Computed values

GW (G0W0 from r2SCAN) run on Cu2ZnSiSe4 (Pmn21), Fe substituting for Cu, 1 in 8 finished: theoretical largest eigenvalue gap in the neighborhood of the Fermi level = 0.897 eV, theoretical E_gap (HOMO-LUMO) = 0.000 eV [measured: undoped Cu2ZnSiSe4 (wurtz-stannite, Pmn21): band gap 2.2 eV (indirect, E parallel to c, extrapolated to 0 K)]
HISS run on Li4Ca3Si2N6 (C2/m, monoclinic), substitutional C on the N site (CN) (4-fold site), 1 in 12 (remark: doubtful) finished: theoretical largest eigenvalue gap in the neighborhood of the Fermi level = 2.053 eV
HSE run on Mg2CdZnO4 (Pm, monoclinic), neutral Cd vacancy (VCd) (site 2 of 2), 32-atom cell finished: theoretical largest eigenvalue gap in the neighborhood of the Fermi level = 1.596 eV, theoretical E_gap (HOMO-LUMO) = 0.375 eV, net spin magnetization integrated over the cell = 2 μB, maximum local spin moment = 0.587 μB
HSEsol run on CsK2InCl6 (R3, rhombohedral), neutral K on the Cs site (KCs), 40-atom cell finished: theoretical largest eigenvalue gap in the neighborhood of the Fermi level = 5.001 eV, theoretical E_gap (HOMO-LUMO) = 5.001 eV
HSEsol run on Zr3GeO8 (I-42m, tetragonal), substitutional Pd on the Zr site (PdZr) (4-fold site), 1 in 12 finished: theoretical largest eigenvalue gap in the neighborhood of the Fermi level = 3.187 eV, theoretical E_gap (HOMO-LUMO) = 3.187 eV
r2SCAN+D3(BJ)-ATM+SOC run on rock-salt GaN (Fm-3m), Na substituting for Ga, 1 in 27 finished: theoretical largest eigenvalue gap in the neighborhood of the Fermi level = 1.580 eV, theoretical E_gap (HOMO-LUMO) = 0.000 eV [measured: undoped GaN (phase not stated): band gap 3.4 eV (direct, approximate)]
AM05+U run on Cd2HgTe3 (C2) finished: theoretical largest eigenvalue gap in the neighborhood of the Fermi level = 0.555 eV, theoretical E_gap (HOMO-LUMO) = 0.555 eV
HSE run on Zn3MoN4 (Pmn21), V substituting for Mo, 1 in 4 finished: theoretical largest eigenvalue gap in the neighborhood of the Fermi level = 3.091 eV, theoretical E_gap (HOMO-LUMO) = 0.000 eV
HSE06+D3(BJ) run on Sn3S3Se2Te (P1, triclinic) finished: theoretical largest eigenvalue gap in the neighborhood of the Fermi level = 0.548 eV, theoretical E_gap (HOMO-LUMO) = 0.548 eV
optB86b-vdW run on NiB2O4 (C2/c), Br substituting for O (site 1 of 2), 6.25% Br (remark: not the ground state; doubtful) finished: theoretical largest eigenvalue gap in the neighborhood of the Fermi level = 1.685 eV
r²SCAN run on Ra2AsI (R-3m), neutral I interstitial, 28-atom cell finished: theoretical largest eigenvalue gap in the neighborhood of the Fermi level = 1.178 eV, theoretical E_gap (HOMO-LUMO) = 0.489 eV
HSE06+D3(BJ) run on Hf3ZrS2Se6 (P1, triclinic), neutral Se vacancy (VSe) (site 4 of 4), 36-atom cell finished: theoretical largest eigenvalue gap in the neighborhood of the Fermi level = 1.457 eV, theoretical E_gap (HOMO-LUMO) = 0.000 eV